DFT results

Au₄Cu₂Ca₃ (C2/m) by DFT-r2SCAN -> mean Bader basin volume V_Bader of Ca 13.8 Å3, mean Bader basin volume V_Bader of Cu 17.0 Å3, mean Bader basin volume V_Bader of Au 28.9 Å3
ScCu (Cmcm) by DFT-r2SCAN -> heat of formation -0.24 eV atom⁻¹